Computed values

Compound & Case & Functional & Remark & Result \\
\hline
vapor-phase elimination of atomic F from SiFI to give SiI & - & B2GP-PLYP-D3(BJ)//ωB97X-D3(BJ) & not checked against measurements & BDE(0 K) 6.07 eV \\
atomic O adsorbed on hydroxylated monoclinic ZrO2(-111), with 4.5 bridging OH per nm² & coverage 0.75 per nm² & r2SCAN+rVV10 & not checked against measurements; a bond of the surface opens & adsorption energy (negative if bound) -2.66 eV; E_ads (vs. ½ O₂) 0.18 eV \\
the reaction Ti(CH3)I3* → TiI3* + CH3* on Al-terminated Al3Ti(110) & - & harmonic transition-state theory on optB88-vdW//rev-vdW-DF2 & the same calculation in rev-vdW-DF2 missed its lab check on barriers & log10(kf/s⁻¹) at 200 °C 9.8; log10(kf/s⁻¹) at 300 °C 10.5; log10(kf/s⁻¹) at 400 °C 11.0; base-10 logarithm of the per-site reverse rate constant in s⁻¹ at 300 °C and unit coverages 9.2 \\
gas-phase reaction PtCl₂(CO)₂ + HI → PtClI(CO)₂ + HCl & - & PBE0-D3(BJ)//ωB97X-D3(BJ) & the same calculation in ωB97M-V missed its lab check on transition metals' reaction enthalpies & 298 K reaction enthalpy -39.6 kJ mol⁻¹ \\